First-principles data

1. MgRu2Al3, (110) thin film, thickness ≈ 9 Å, indices referred to the ordered cell, Ga substituted for the outermost Al: rMS-RPBEl work function 4.19 eV